DFT results

According to DD-PBE0 on HSE06 geometries, a substitutional Cu dopant (CuSi) in c-elemental silicon (charge +1, spin 1, about C3v symmetry, nucleus: Si with 4 Si at 2.35 to 2.39 Å, 3.87 Å from the atom with the most spin, mean of 3 alike) (remark: the ground state is unsure; the isotropic part lacks core polarization) has an A<sub>iso</sub>(²⁹Si) of -2.77 MHz and an axial spin-dipolar term b of the ²⁹Si A-tensor (A∥ = a<sub>iso</sub> + 2b) of -1.31 MHz.